| formula | space group | system | functional | remark | result |
|---|---|---|---|---|---|
| TiPo | #194 | - | MS1 | - | density of states within about 0.2 eV of the Fermi energy 0.697 states/eV per atom; mean magnitude of the group velocity on the Fermi surface 2.078 10⁵ m/s |
| HfSnS2Te2 | #156 | neutral point defect Te_Sn (next to 6 Te), simulation box of 36 atoms | HSE06+D3(BJ) | - | density of states within about 0.4 eV of the Fermi energy 0.222 states/eV per atom |
| CdHg2Te3 | #36 | - | r²SCAN | - | average nearest-neighbor distance around Hg (CN = 4) 2.848 Å |
| ScTiO | #129 | neutral point defect Vac_O, simulation box of 24 atoms | r²SCAN | - | density of states within about 0.4 eV of the Fermi energy 0.773 states/eV per atom |
| Ti4MnAu3 | #123 | - | PET-OMat-S (machine-learned potential) | - | bulk modulus 141 GPa |
| LaCr2P2 | #139 | - | r²SCAN | doubtful | Voigt–Reuss–Hill shear modulus 54.70 GPa; E_VRH 136.7 GPa; elastic modulus C11 187.7 GPa; elastic modulus C12 73.97 GPa; elastic modulus C13 62.32 GPa; elastic modulus C33 96.49 GPa |
| Zr4TiZn | #65 | (010) facet, 12.9 Å thick layer | r2SCAN+SOC | - | E_surf 1.72 J/m2 |
| Na16Ba6N | Im-3m | neutral Ba-on-Na antisite (8-fold site), 46-atom cell | LDA | - | density of states within about 0.4 eV of the Fermi energy 0.788 states/eV per atom |
| ZrTiSi | #139 | (001) facet, 14.7 Å thick layer | LDA | doubtful: it includes the strain energy of another functional's geometry | E_surf 1.97 J/m2 |
| MgW2O6 | #31 | point defect S_O (site 1 of 4), 1 of 24 replaced | r²SCAN | - | density of states within about 0.4 eV of the Fermi energy 0.328 states/eV per atom |
| SrAc2S2H4 | #139 | neutral point defect Sr_Ac, simulation box of 45 atoms | HSE06 | - | calculated width of the largest electronic gap close to EF 2.227 eV; calculated energy of the lowest unoccupied state relative to the highest occupied state 0.000 eV |
| Mg5BeNiO8 | #71 | - | PBEsol | - | effective mass of electrons 0.93 m0 |
| Pt3NiO8 | #166 | - | rVV10 | - | elastic modulus C33 58.48 GPa; elastic modulus C44 11.38 GPa; polycrystalline Poisson's ratio ν (Hill average) 0.280 |
| CrZn4 | - | slab model of the (110) surface, slab thickness ca. 13 Å, Miller indices {210} in the underlying cubic lattice, Cu substitution at the outermost Zn positions | HSE06 | doubtful: the result may have an error that comes from the set-up or the analysis | maximum spin magnetic moment on a single atom 3.900 Bohr magnetons |
| vanadium sesquisulfide | #167 | - | HSE06 | doubtful: a missing or small moment may come from starting with too little spin, or none | density of states within about 0.2 eV of the Fermi energy 0.253 states/eV per atom |
| Li4SrBi2 | C2/m | - | PBEsol | - | median optical transition energy 2.868 eV |
| BaMg2AuSi | I4mm | (100) surface, 6.8 Å film | r²SCAN | - | average nearest-neighbor distance 2.783 Å; slab thickness between the outermost nuclei 4.535 Å; min. internuclear distance 2.522 Å |
| Mg2CdZn2O5 | #5 | neutral point defect Vac_Mg, simulation box of 30 atoms | r²SCAN | - | net spin magnetic moment per cell 2 Bohr magnetons; maximum spin magnetic moment on a single atom 0.367 Bohr magnetons |
| CaY2Cu6 | #191 | (10-10) facet, 6.3 Å thick layer | AM05 | - | work function 3.22 eV |
| Zr8Pt2In3Ga3 | I4/mmm | - | r²SCAN | - | calculated density 8.769 g/cm3; lattice parameter a 4.365 Å; cell length c 33.26 Å; average nearest-neighbor distance around In (CN = 12) 3.066 Å; average nearest-neighbor distance around Ga (CN = 12) 3.066 Å |
| Y4SeS2 | R-3m | P substituting for S, 1 in 8 | r²SCAN | - | substitution energy 0.63 eV |
| A15 V3Si | Pm-3n | Mg substituting for Si, 1 in 8 | r²SCAN | - | lattice parameter a 4.709 Å; ⟨dNN⟩ (dopant site, 12-fold coordination) 2.732 Å; relative change in volume per atom 1.720 % |
| Pb7Se3Te4 | P1 | neutral Te vacancy (site 1 of 4), 42-atom cell, from the pure elements | LDA | doubtful: it includes the strain energy of another functional's geometry | formation energy E_f 2.43 eV |
| WMo3Se6Te2 | #44 | neutral point defect W_Te, relative to the pure elements, supercell of 24 atoms | MS0 | doubtful: it includes the strain energy of another functional's geometry | formation energy E_f 5.14 eV |